Compound & System & Method & Remark & Energetically most favorable coverage on a per-molecule basis (out of 2.58, 3.45 and 5.17) [molecules/nm²] \\
\hline
clean anatase TiO2(101) surface & ordered monolayer of the sulfonic acid C4H10O3S (R-SO3H → RSO3* + H*, R = butyl, H* on a surface anion) & BEEF-vdW on rev-vdW-DF2 geometries & this kind of calculation missed its lab check & 3.45 \\